First-principles data

Task: estimate the r2SCAN+D3(BJ) result for Li2SiS3 [Cc, no. 9].
Answer: electron effective mass 0.47 m_e

Q: What does DFT-r2SCAN give for ZnTlInSnP4 [I-4, no. 82]?
A: The electron effective mass is 0.05 m_e.

Q: What does DFT (LDA) give for Ra3SrSe4 [Cmmm] (remark: doubtful)?
A: The electron effective mass is 0.41 m_e.

Q: What does DFT-r2SCAN give for Ag2MgGeSeTe3 [Cm]?
A: The electron effective mass is 0.09 m_e.

Q: What does DFT-PBEsol give for AgZn2GaS4 [I-42m, no. 121]?
A: The electron effective mass is 0.15 m_e.

Task: estimate the DFT-PBEsol result for LiAgCaPbBr6 [R3, no. 146].
Answer: electron effective mass 0.79 m_e

Q: What does DFT-PBEsol give for Au2SrSnCl6 [R-3]?
A: The electron effective mass is 0.57 m_e.

Q: What does LDA+U give for ZnTeO4 [P2/c]?
A: The electron effective mass is 0.23 m_e.

Q: What does DFT-r2SCAN give for Al7As2Sb5 [R3m, no. 160]?
A: The electron effective mass is 0.14 m_e.

Q: What does DFT (LDA) give for NaSeO4 [P-1]?
A: The electron effective mass is 0.93 m_e.

Q: What does DFT-PBEsol give for Sc4N2O3 [C2/m, no. 12] (remark: doubtful)?
A: The electron effective mass is 1.29 m_e.

Task: estimate the PBEsol+D3(BJ) result for NaLi3O2 [Pn-3m, no. 224].
Answer: electron effective mass 0.52 m_e

Q: What does DFT-PBEsol give for BaMgBiBr [R-3m, no. 166]?
A: The electron effective mass is 0.19 m_e.

Task: estimate the HSEsol+SOC result for Al4NAs2Sb [I-4, no. 82].
Answer: electron effective mass 0.17 m_e

Task: estimate the DFT-PBEsol result for NaIn2SbTe2 [I-4m2] (remark: doubtful: the gap is so narrow that the bands may be inverted).
Answer: electron effective mass 0.06 m_e

Task: estimate the WC result for RbLi2YCl6 [R-3, no. 148] (remark: doubtful).
Answer: electron effective mass 2.22 m_e

Q: What does TASK give for In4AlPSb4 [I-4m2, no. 119]?
A: The electron effective mass is 0.06 m_e.

Q: What does DFT-r2SCAN give for Cs2HgClBr3 [Immm, no. 71]?
A: The electron effective mass is 0.56 m_e.

Task: estimate the r2SCAN+D3(BJ) result for Sc3VO4Cl4 [Fmm2] (remark: doubtful).
Answer: electron effective mass 4.37 m_e

Q: What does DFT-r2SCAN give for Ba3STe2 [I4/mmm, no. 139] (remark: doubtful)?
A: The electron effective mass is 0.40 m_e.

Task: estimate the DFT-r2SCAN result for CaGaAlSe2S2 [P21, no. 4].
Answer: electron effective mass 0.49 m_e

Q: What does r2SCAN+rVV10 give for In4AlP4As [I-4m2, no. 119]?
A: The electron effective mass is 0.10 m_e.

Task: estimate the DFT-r2SCAN result for KNa2SbSeS3 [Cm, no. 8].
Answer: electron effective mass 1.01 m_e

Q: What does DFT-r2SCAN give for Rb2K2Sr3CaBi4 [Fmm2, no. 42]?
A: The electron effective mass is 0.19 m_e.